Calculated properties

Q: What does r2SCAN give for the (110) surface of Cs2ZrCl4Br2 in C2/m (12.7 Å film)?
A: The surface energy σ is 0.12 J m⁻².

Task: estimate the PBEsol result for the (10-10) surface of Zr3PtNi2Zn3 in P-62m (12.0 Å film).
Answer: surface energy σ 2.25 J m⁻²

Task: estimate the HSE06 result for orthorhombic Cd2STe (100) in Pmn21 (8.7 Å film).
Answer: surface energy σ 0.26 J m⁻²

Q: What does HSE06 give for tetragonal FeCo3Ga2 (101) in P4/mmm (10.8 Å film) (remark: doubtful: it includes the strain energy of another functional's geometry)?
A: The surface energy σ is 1.80 J m⁻².

Q: What does PBEsol give for the (10-10) surface of D019 Fe3Ga in P63/mmc (4.4 Å film)?
A: The surface energy σ is 1.97 J m⁻².

Q: What does r2SCAN give for the (110) surface of CaYAuGe in F-43m (5.0 Å film)?
A: The surface energy σ is 0.76 J m⁻².

Task: estimate the BEEF-vdW result for monoclinic Ga2I3 (110) in P21/c (10.2 Å film) (remark: doubtful: it includes the strain energy of another functional's geometry).
Answer: surface energy σ 0.23 J m⁻²

Q: What does r2SCAN give for orthorhombic Sc2S3 (001) in Fddd (5.5 Å film)?
A: The surface energy σ is 0.67 J m⁻².